{"formula": "ring opening of adsorbed cyclo[CCHCHCHCHCH] to CHCHCHCCHCH* on Ru(10-11)", "xc": "rev-vdW-DF2", "remark": "not checked against measurements", "energy of reaction with all species adsorbed separately [eV]": -0.04}
{"formula": "reaction Mo(PhMe)* + O* → Mo(cyclo[C(CH2)CHCHCHCHCH])* + OH* on Mo(110)", "xc": "rev-vdW-DF2", "remark": "this method puts whole depositions too far uphill", "energy of reaction with all species adsorbed separately [eV]": 0.37}